Computed values

r2SCAN predicts that Ti3NbCN3 (space group Pmm2) (on the lattice of Ti3VCN3) has a mean nearest-neighbour distance of 2.085 angstrom and an avg. NN distance at the Nb site (6 neighbors) of 2.135 angstrom.

r2SCAN predicts that Ba2ScTiO6 (space group #225) (cell parameters taken from Ba2ScSnO6) has a mean nearest-neighbour distance of 2.209 angstrom and an avg. NN distance at the Ti site (6 neighbors) of 2.005 angstrom.

r2SCAN+D3(BJ) gives Cu2SnSiO6 (space group Pmm2) (on the lattice of Cu2SnGeO6) a mean nearest-neighbour distance of 1.832 angstrom and an avg. NN distance at the Si site (4 neighbors) of 1.664 angstrom.

HSE06 predicts that Li2ZnSiSe4 (space group #82) (cell parameters taken from Li2CdSiSe4) has a mean nearest-neighbour distance of 2.409 angstrom and an avg. NN distance at the Zn site (4 neighbors) of 2.510 angstrom.

PBEsol predicts that monoclinic AgCNS (under +3% shear between [010] and [100]) has a mean nearest-neighbour distance of 1.524 angstrom, a shortest center-to-vertex distance in the Ag coordination polyhedron of 2.093 angstrom and a maximum first-shell bond length around silver of 2.110 angstrom.

r2SCAN+rVV10 predicts that stannous iodide (SnI2) (space group #156) (under +1.12% shear between [0001] and [1-100]) has a mean nearest-neighbour distance of 3.182 angstrom, a shortest center-to-vertex distance in the I coordination polyhedron of 3.180 angstrom and a maximum first-shell bond length around iodine of 3.188 angstrom.

r2SCAN gives Na2ScInCl6 (space group #146) (cell parameters taken from Na2ScInBr6) a mean nearest-neighbour distance of 2.674 angstrom and an average distance from the Cl site to its first coordination shell of 2.826 angstrom.

PBEsol gives Sn4Cd2SeTe5 (space group #156) (cell parameters taken from Sn4Ge2SeTe5) a mean nearest-neighbour distance of 3.028 angstrom and an avg. NN distance at the Cd site (6 neighbors) of 2.975 angstrom.

r2SCAN gives ordered In0.5Ga0.5As (space group #8) (cell parameters taken from InGaSb2) a mean nearest-neighbour distance of 2.694 angstrom and an avg. NN distance at the As site (4 neighbors) of 2.750 angstrom.

r2SCAN predicts that zinc-blende gallium mononitride (under +4.5% shear between [110] and [001]) has a mean nearest-neighbour distance of 1.931 angstrom, a shortest center-to-vertex distance in the Ga coordination polyhedron of 1.931 angstrom and a maximum first-shell bond length around gallium of 1.966 angstrom.

r2SCAN predicts that ZrTaSi (space group I4/mmm) (+3% shear strain between [001] and [100]) has a mean nearest-neighbour distance of 2.737 angstrom, a shortest center-to-vertex distance in the Si coordination polyhedron of 2.709 angstrom and a maximum first-shell bond length around silicon of 2.811 angstrom.

r2SCAN gives W2TiSi2C5 (space group #160) (+3% strain along [0001], no Poisson relaxation) a mean nearest-neighbour distance of 1.968 angstrom, a shortest center-to-vertex distance in the Ti coordination polyhedron of 1.998 angstrom and a maximum first-shell bond length around titanium of 2.201 angstrom.

r2SCAN gives WPt (space group #51) (cell parameters taken from VPt) a mean nearest-neighbour distance of 2.683 angstrom and an avg. NN distance at the W site (12 neighbors) of 2.710 angstrom.

r2SCAN gives CaFe2Al3 (space group #123) (under +1.12% shear between [110] and [001]) a mean nearest-neighbour distance of 2.649 angstrom, a shortest center-to-vertex distance in the Ca coordination polyhedron of 3.107 angstrom and a maximum first-shell bond length around calcium of 3.237 angstrom.

r2SCAN+D3(BJ) predicts that Ti3S2Se4 (space group P3m1) (on the lattice of Zr3S2Se4) has a mean nearest-neighbour distance of 2.552 angstrom and an avg. NN distance at the Ti site (6 neighbors) of 2.569 angstrom.

PBEsol predicts that MgCd2O3 (space group #71) (cell parameters taken from MgZn2O3) has a mean nearest-neighbour distance of 2.061 angstrom and an avg. NN distance at the Cd site (6 neighbors) of 2.183 angstrom.

r2SCAN gives LiLuC2O6 (space group #148) (+2.4% strain along [0001], no Poisson relaxation) a mean nearest-neighbour distance of 1.473 angstrom, a shortest center-to-vertex distance in the Li coordination polyhedron of 2.207 angstrom and a maximum first-shell bond length around lithium of 2.207 angstrom.

r2SCAN gives Pd2AuAl3 (space group P4/mmm) (on the lattice of Pd2NiAl3) a mean nearest-neighbour distance of 2.572 angstrom and an avg. NN distance at the Au site (8 neighbors) of 2.654 angstrom.

r2SCAN gives infinite-layer CaFeO2 (space group #123) (cell parameters taken from CaCuO2) a mean nearest-neighbour distance of 2.059 angstrom and an avg. NN distance at the Fe site (4 neighbors) of 1.916 angstrom.

r2SCAN gives PtIr2Cu3 (space group #187) (cell parameters taken from PtNi2Cu3) a mean nearest-neighbour distance of 2.552 angstrom and an avg. NN distance at the Ir site (12 neighbors) of 2.567 angstrom.

r2SCAN gives Ta4Mo3 (space group #191) a mean nearest-neighbour distance of 2.690 angstrom, an a-axis length of 5.140 angstrom, a c of 5.331 angstrom and an avg. NN distance at the Mo site (4 neighbors) of 2.570 angstrom.

r2SCAN gives wolframite-type magnesium wolframate (under +2.25% shear between [100] and [010]) a mean nearest-neighbour distance of 1.868 angstrom, a shortest center-to-vertex distance in the O coordination polyhedron of 1.785 angstrom and a maximum first-shell bond length around oxygen of 2.172 angstrom.

PBEsol predicts that MgGe2HgTe4 (space group #10) (cell parameters taken from MgSn2HgTe4) has a mean nearest-neighbour distance of 3.023 angstrom and an avg. NN distance at the Ge site (6 neighbors) of 3.035 angstrom.

r2SCAN gives SrPbSO6 (space group #149) (cell parameters taken from SrGeSO6) a mean nearest-neighbour distance of 1.780 angstrom and an avg. NN distance at the Pb site (6 neighbors) of 2.055 angstrom.